Calculated properties

Formula  Space group  Case  Functional  Remark  Result  expt.
B2 iron monosilicide  -  -  CHGNet 0.3.0 (machine-learned potential)  -  volume per atom 10.5 Å3/atom  -
RbInO2  R3m  -  DFT (r2SCAN)  -  computed minimum direct band gap 2.896 eV  -
In2GeO  R-3m  -  BEEF-vdW  doubtful  density of states N(E) averaged over approximately EF ± 0.2 eV 0.317 states/eV per atom  -
Au2S (aurous sulfide)  Pn-3m  [111] axis strained uniaxially by +0.8%  hybrid DFT (HSE06)  -  a-axis lattice constant 5.306 Å; theoretical density 9.473 g cm⁻³; mean distance to the closest neighbouring atom 2.297 Å; distance from sulfur to the closest atom in its first coordination shell 2.297 Å; longest S bond length in the first coordination shell 2.299 Å; mean transverse normal strain -0.353 %  unstrained Au2S (Cu2O type, Pn-3m): a = 5.02 Å (metastable compound); unstrained Au2S (cubic, Pn-3m): density = 11 g/cm³ (298 K)
Ag2HgGeS3Te  Cm  (001) plane strained biaxially by +1.5%  DFT (r2SCAN)  -  frequency of the lowest Γ-point optical mode (negative values denote imaginary frequencies) 16.37 1/cm  -
LaRuNi  Imma  -  DFT (PBEsol)  -  bulk modulus B 138 GPa  -
Sc2O2Se  P-3m1  -2% uniaxial strain along [0001]  DFT (r2SCAN)  -  strain energy 3.641 meV per atom; uniaxial stress (tension positive) -3.942 GPa  -
CdCN2 (cadmium carbodiimide)  I-42d  (100) plane strained biaxially by -0.75%  HISS  -  computed minimum direct band gap 4.853 eV; strain energy 0.409 meV per atom; average in-plane stress (tensile positive) -0.520 GPa  -